At the DFT (LDA) level, Ni_Hf in rock-salt hafnium monocarbide (space group Fm-3m, No. 225) (1 of 16 replaced) shows a density of states within about 0.4 eV of the Fermi level of 0.211 states/eV per atom.
According to DFT (r2SCAN), O_i[0] in Cu2LaZn10 (space group P-1, No. 2) (supercell size: 26 atoms) has a largest shift of a host atom of 0.178 Å.
According to DFT-PBEsol, Ni substituting for Cu in CaCuSn (space group P4/nmm) (1 in 8) has a density of states within about 0.4 eV of the Fermi level of 0.517 states/eV per atom.
At the LAK level, InNb6Ru (space group Pm-3, No. 200) shows a density of states within about 0.4 eV of the Fermi level of 0.683 states/eV per atom.
According to WC, As_Cu in Al3Cu2 (space group P-3m1, No. 164) (1 of 12 replaced) (remark: doubtful: it includes the strain energy of another functional's geometry) has a substitution energy of 1.28 eV.
According to DFT (r2SCAN), the (110) face of CuPt4 (space group I4/m, No. 87) (4.3 Å thick film) has a density of states within about 0.2 eV of the Fermi level of 1.551 states/eV per atom.
At the DFT (r2SCAN) level, FeGe2Nb (space group P4/nmm, No. 129) (remark: without LO-TO splitting) shows a highest zone-center phonon of 271 cm⁻¹.
At the DFT (r2SCAN) level, Cl_Se in SeZr2 (space group P63/mmc, No. 194) (1 of 8 replaced) shows a substitution energy of 0.90 eV.
At the DFT-PBEsol level, Li_Mg in Ca2MgS3 (space group P-3m1, No. 164) (1 of 4 replaced) (remark: doubtful: the moment doesn't fit the electron count, so bands are partly filled on this k-mesh) shows a net spin moment of the cell of 0.623 μB and a largest spin moment on one atom of 0.057 μB.
At the DFT-PBEsol level, CSiV3 (space group Pnma, No. 62) shows a bulk modulus of 228 GPa.
At the MS2 level, Cl_S (5-fold site) in Ba2O2S2Si (space group P21/m, No. 11) (1 of 8 replaced) shows a net spin moment of the cell of 1 μB and a largest spin moment on one atom of 0.204 μB.
According to WC, Zn_In in Cd3InO6Sc (space group R3m, No. 160) (1 of 4 replaced) (remark: doubtful: a missing or small moment may come from starting with too little spin, or none) has a net spin moment of the cell of 0.000 μB and a largest spin moment on one atom of 0.000 μB.
According to optB88-vdW, the (100) face of GaHfPdRu (space group I-4m2, No. 119) (8.4 Å thick film) has a work function of 4.42 eV.
At the GAM level, a neutral Hf vacancy (site 1 of 2) in Hf4GaC2Se (space group P-6m2) (32-atom cell, from the pure elements) (remark: doubtful: it includes the strain energy of another functional's geometry) shows a formation energy of 3.84 eV.
At the DFT (r2SCAN) level, the (110) face of CoGaIrSc (space group F-43m, No. 216) (12.9 Å thick film) (remark: doubtful: the cells may be in different spin or electronic states, so their differences needn't come from the stated change) shows a density of states within about 0.2 eV of the Fermi level of 0.516 states/eV per atom.
At the hybrid DFT (HSE06) level, the (11-20) face of AuBaPd2 (space group R-3m, No. 166) (11.6 Å thick film) shows a work function of 3.47 eV.
According to HSE06+D3(BJ), Bi_Se (site 1 of 2) in ordered GaSe0.5S0.5 (space group Pmn21, No. 31) (1 of 8 replaced) (remark: doubtful: it includes the strain energy of another functional's geometry) has a substitution energy of 2.74 eV.
According to r2SCAN+D3(BJ), V_Te[0] in cuprous telluride (Cu2Te) (space group C2/m, No. 12) (supercell size: 24 atoms) has a mean outward shift of the defect site's first shell of neighbours of -0.076 Å and a largest shift of a host atom of 0.348 Å.
According to PBEsol+SOC, CuMnSe3Sr (space group P21/m, No. 11) has a density of states within about 0.4 eV of the Fermi level of 0.398 states/eV per atom, a largest spin moment on one atom of 3.673 μB and a largest orbital moment on one atom, in size of 0.027 μB.
At the r2SCAN+rVV10 level, a neutral Br vacancy (next to 3 Cd) in CdMnBr4 (space group R-3m) (24-atom cell) (remark: doubtful: the moment doesn't fit the electron count, so bands are partly filled on this k-mesh) shows a computed widest gap near the Fermi level of 0.980 eV and a computed gap between filled and empty levels of 0.000 eV.
According to PET-MAD-S 1.6+D3(BJ) (machine-learned potential), InSe3Y (space group R3c, No. 161) has a shear modulus (Hill average) of 16.60 GPa, a Young's modulus (Hill average) of 45.83 GPa, an elastic constant C11 of 95.71 GPa, an elastic constant C12 of 61.70 GPa, an elastic constant C13 of 47.11 GPa and an elastic constant C33 of 79.21 GPa.
According to HISS, a neutral O vacancy (site 1 of 8) in Mg3Ga2GeO8 (space group Cm) (28-atom cell) has a computed widest gap near the Fermi level of 3.414 eV and a computed gap between filled and empty levels of 3.414 eV.
According to sX-LDA, the (100) face of KPtRbTe2 (space group Imm2, No. 44) (8.0 Å thick film) has a computed band gap of 0.00 eV.
According to optB86b-vdW+U, Gd substituting for Ru in RuO2 (space group Pa-3) (1 in 8) has a density of states within about 0.4 eV of the Fermi level of 0.598 states/eV per atom, a spin polarisation near the Fermi level of 0.40 %, a net spin moment of the cell of 6.981 μB and a largest spin moment on one atom of 6.828 μB.
According to DFT (r2SCAN), CoGa4Sc5 (space group P4/mmm, No. 123) has a magnetic moment of 0.07 μB per atom.
According to WC, InAu2Sb (space group P4/mmm) has a density of states within about 0.4 eV of the Fermi level of 0.399 states/eV per atom.
At the r2SCAN+SOC level, Pd_Pt (4-fold site) in FeGe4Pt3Y2 (space group P-4m2, No. 115) (1 of 12 replaced) shows a density of states within about 0.4 eV of the Fermi level of 0.452 states/eV per atom.
According to SCAN0, CdHg6Te8Zn (space group Pm, No. 6) has a computed band gap of 0.90 eV.
According to DFT (LDA), the (11-20) face of potassium hexafluoroiridate(V) (KIrF6) (space group R-3m, No. 166) (11.4 Å thick film) (remark: doubtful: it includes the strain energy of another functional's geometry) has a surface energy of 0.21 J/m².
According to DFT-PBEsol, La substituting for Ba in BaZn2GeSi (space group I4mm) (1 in 5) has a density of states within about 0.4 eV of the Fermi level of 0.267 states/eV per atom.
According to PBEsol+D3, SSb2SeTe2 (space group P-1, No. 2) (remark: doubtful: it includes the strain energy of another functional's geometry) has a formation energy of -0.14 eV per atom.
At the DFT-PBEsol level, Ca2SnTe3 (space group Immm) shows a bulk modulus of 42 GPa.